r2SCAN gives AuSnSb2 (space group I-42d) a lattice parameter along the a axis of 6.410 angstrom, a lattice parameter c of 12.63 angstrom, a mass density of 7.155 g/cm³, a mean NN distance of 2.718 angstrom and a shortest interatomic contact of 2.670 angstrom.